Compound, Symmetry, Case, Functional, Remark, Result
reaction AlCpCl* → AlCl* + (Cp)* on Al-terminated NiAl(100), -, -, harmonic transition-state theory on RPBE//rev-vdW-DF2, -, base-10 logarithm of the per-site reverse rate constant in s⁻¹ at 300 °C and unit coverages -6.7
bixbyite In₂O₃, "Ia3̄, no. 206", "Ga-F pair (Ga(In)–Fᵢ), charge 0, spin 1/2, on the In site with 6 O at a mean 2.18 Å, about C1 symmetry, nucleus: F with 2 In at 2.11 to 2.14 Å and 1 O at 2.34 Å, part of the defect, 2.34 Å from the atom with the most spin", DD-PBE0 on HSE06 geometries, -, isotropic part of the fluorine-19 hyperfine coupling 95.0 MHz; anisotropic ¹⁹F hyperfine constant b (A∥ = a + 2b) 104 MHz; integrated spin magnetization in the atom's Voronoi volume 0.050 electrons
In_i near the a-Al₂O₃/a-InGaZn₄O₇ interface, -, "6.4 Å into the amorphous InGaZn4O7 from interface 1, bonded to 5 O at charge +3", HSE, one site in one model; shallow levels aren't counted; includes a wider rearrangement of the stack; the defect moves or rebonds away from this site, Fermi-level-independent charge state in the band gap of amorphous InGaZn₄O₇ 3 e
Pca2₁ HfO₂ with Sc on 12.5% and W on 6.25% of the cation sites, -, "zero stress, single Hf₂₆Sc₄W₂O₆₄ SQS, homogeneous polarization switching via the tetragonal phase", GGA-PBEsol, not checked against measurements; the tetragonal structure is distorted, "energy barrier for polarization reversal 52.3 meV per formula unit; energy offset of the reversed-polarization state from the starting state, without dopant migration 0.3 meV per formula unit; ferroelectric polarization Ps along c, half of the total reversal 2P_s 51.8 μC/cm²"
AlN, -, "substitutional Ti impurity at the Al site, charge 0, spin 1/2, about Cs symmetry, nucleus: Ti with 4 N at 1.96 to 2.06 Å, part of the defect and with the most spin", DD-PBE0 on HSE06 geometries, "transition-metal guests' couplings missed their lab check; much of the isotropic part may be the PAW potential's error; the orbital term is left out, and may be large", ⁴⁷Ti Fermi contact term a_iso 35.6 MHz
"GaAs:B (F-43m, N_B = 3.4×10²⁰ cm⁻³, 1.56% of Ga sites)", -, "neutral impurities periodically arranged on sites of -43m symmetry, cell dimensions from r2SCAN for the undoped crystal", r²SCAN, not checked against measurements, average distance from B to its nearest neighbors 2.180 Å; magnitude of the B off-centring from the lattice site 0.00 Å; average nearest-neighbor distance of the replaced atom in the undoped crystal 2.454 Å
hydroxylated (101) face of α-cristobalite SiO₂ with 4.9 OH nm⁻² present as single silanols, -, "band of the Hf-O stretch of OH bonded to Hf (the higher in wavenumber of 2 such; one mode per cell) at the reacting site before the step Hf-O-H* + SiMe3(NMe2) → Hf-O-SiMe3* + HNMe2 (earlier: HfCl4 binds at O-H and loses Cl as HCl, then H2O replaces the grafted group's Cl with OH, releasing HCl (three times)), computational cell 1.6 nm² in area", r2SCAN+rVV10, -, mean length of the bonds involved in the stretch 1.919 Å; longitudinal interatomic force constant (Cartesian IFC) of the bond 24.9 eV/Å²
hydroxylated m-HfO₂(001) at a bridging OH coverage of 7.6 nm⁻², -, "Hf atom (bonded to 4 Cl, and to 3 O of the surface) of intact adsorbed HfCl4, areal coverage of 0.95 per square nanometer", r2SCAN+rVV10, "partly dissociated, with a bond stretched by over 18%", "shortest Hf–Cl bond length 2.36 Å; longest Hf–Cl bond 2.73 Å; d_min(Hf_ads–O_surf) 2.05 Å; length of the longest bond from hafnium to surface oxygen 2.47 Å; height along the surface normal, measured from the adsorbate-free slab's topmost heavy atom 1.4 Å"
hexagonal VN, "P6̄m2, no. 187", substitutional Ag impurity at the N site, r²SCAN, not checked against measurements, "defect formation energy of dissolved Ag, chemical potentials set by bulk Ag and N₂ 12.16 eV"
orthorhombic ZrSi₂, "Cmcm, no. 63", "isolated 3.96 nm thick (010) slab, [001] transport at 300 K, 26 atomic layers, two Si-terminated surfaces with an as-cut outer Si–Zr interlayer distance of 2.14 Å", RPBE on rescaled r2SCAN geometries, not checked against measurements, ballistic conductance normalised to width 20.2 G₀/nm; specific ballistic conductance Gb/A 0.392 ×10¹⁵ S/m²; ballistic G/A as a fraction of the bulk value 1.03; ratio of electrical conductivity to that of the bulk for a common constant relaxation time 0.922
amorphous gallium zinc oxide with an atomic Ga:Zn ratio of 1:1, -, "Zn atom (bonded to 4 O; 3.11 Å from the defect) at an O vacancy with one H 3.9 Å away (charge -1; as H on metal; the missing O was bonded to 3 Ga; the metals nearest to the vacant site are Ga at 1.3 Å, Ga at 1.5 Å, Zn at 1.8 Å, Zn at 3.2 Å and Zn at 3.3 Å)", r²SCAN, such values missed their lab check; a learned potential made the glass; metals trap two of the electrons, C_Q(⁶⁷Zn) 20.4 MHz; quadrupole asymmetry parameter η 0.38
(V_O + 2H) defect near the interface of amorphous SiO₂ with a MoS₂ monolayer, -, at a depth of 1.8 Å in amorphous SiO₂ from interface 1, HSE06+D3(BJ), one site in one model; not checked against measurements, "passivation reaction energy (exothermic negative), exchanging atoms with H₂ gas molecules, Fermi level at mid-gap of monolayer MoS₂ -1.77 eV"
antipolar o-ZrO₂ (Pbca) with 6.25% of cation sites occupied by Si and 6.25% by Ti, -, "zero pressure, one Zr₂₈Si₂Ti₂O₆₄ SQS", r2SCAN+rVV10, not checked against measurements; the monoclinic phase is strongly distorted, energy above the monoclinic phase 64.2 meV per formula unit
2H-MoS2, P63/mmc, "C on S's site next to a vacancy of S, 2H polytype, at the measured lattice, charge 0, C3v symmetry, local vibrational mode: the 2nd highest of 2", GGA-PBEsol, -, harmonic frequency 533 1/cm
amorphous gallium zinc oxide with an atomic Ga:Zn ratio of 1:2, -, "10 non-hydroxyl O atoms (those within 4 Å of the defect) at interstitial H (charge -1; as a hydroxyl; nearest metals Ga at 2.4 Å, Zn at 2.4 Å, Zn at 2.5 Å, Zn at 2.6 Å and Zn at 2.7 Å)", r²SCAN, "not checked against measurements; a learned potential made the glass; metals trap two of the electrons, and in HSE06 such forms are almost never as stable as charge +1; without the cell's charged background, about 0.2 eV higher per unit of positive charge", initial-state contribution to the mean oxygen 1s binding-energy shift from the same atoms in the absence of the defect 0.11 eV
bare (101̄0) surface of GaN, -, "ordered monolayer of the sulfonic acid C6H6O3S (R-SO3H → RSO3* + H*, R = phenyl, H* on a surface anion), surface density 2.43 molecules per nm², 2 in each cell", rev-vdW-DF2, -, mean number of adsorbate–substrate bonds 2 per molecule; average length of the bonds between the molecule's oxygen and surface gallium 2.01 Å